First-principles data

Cu2CdSnSeTe3 [Cm], +3% uniaxial strain along [010], other dimensions held
functional: DFT (PBEsol)
density of states within about 0.2 eV of the Fermi level: 0.063 states/eV per atom
energy relative to the unstrained cell: 6.523 meV/atom
uniaxial stress, positive in tension: 2.433 GPa

AgRhSe2 [R-3m]
functional: MS0
onset of strong absorption (10 per μm): 0.893 eV
reflectance at 589 nm: 50.73 %
refractive index at 589 nm: 3.554
extinction coefficient at 589 nm: 2.849
refractive index at 193 nm: 1.627
extinction coefficient at 193 nm: 1.655

PdSbAs [#31]
functional: DFT (PBEsol)
volume: 20.8 Å³ per atom

Ba6In2ON [#225]
functional: MACE-MPA-0 (machine-learned potential)
volume: 34.8 Å³ per atom

Ni5Au [#123]
functional: PET-OMat-S (machine-learned potential)
formation energy: 0.08 eV per atom

LaTi2TaO8 [#119]
functional: DFT (PBEsol)
remark: doubtful
lattice thermal conductivity across the c axis at 300 K: 3.155 W/(m K)

half-Heusler CuMgBi [#216]
functional: HSE06 hybrid DFT
remark: without LO-TO splitting
highest zone-center phonon frequency: 184 cm⁻¹

zinc-blende HgS, -0.5% uniaxial strain along [001]
functional: SCAN
energy relative to the unstrained cell: 0.051 meV/atom
uniaxial stress, positive in tension: -0.094 GPa

RbTlInNbTe4 [#23]
functional: r2SCAN meta-GGA
mean electron effective mass: 0.90 electron masses

Cs2ThAu2Te4 [#12]
functional: PET-MAD-S 1.6 (machine-learned potential)
volume: 39.3 Å³ per atom

Ru2NiAl3 [#123]
functional: r2SCAN meta-GGA
volume: 12.8 Å³ per atom

ilmenite-type LiNbO3 [R-3]
functional: HSE06 hybrid DFT
calculated band gap: 5.50 eV
expt.: LiNbO3 (R3c): band gap 4.0 eV (approximate)

Ca3SeC3 [P-6m2], -0.75% uniaxial strain along [0001]
functional: r2SCAN meta-GGA
calculated band gap: 1.46 eV

SrGeV2O8 [C2/m]
functional: HSE06 hybrid DFT
calculated smallest direct gap: 4.978 eV

CaSiF6 [#225], on the lattice of CaTiF6
functional: DFT (PBEsol)
static dielectric constant: 6.6

In2Ga3BAs6 [Pmm2]
functional: HSE06 hybrid DFT
calculated band gap: 0.71 eV